Simulation summary

With r²SCAN+rVV10, we obtain for K2LuHfO3N (Pnma, No. 62) a volume of 14.7 Å3/atom.

Calculations on the (310) surface of ThV26 (Im-3m) with r²SCAN yield a work function of 3.65 eV.